Pt$_{2}$Cu$_{3}$Zn$_{4}$ (C2/m, monoclinic)
functional: r²SCAN
mean atomic volume: 13.2 Å^3/atom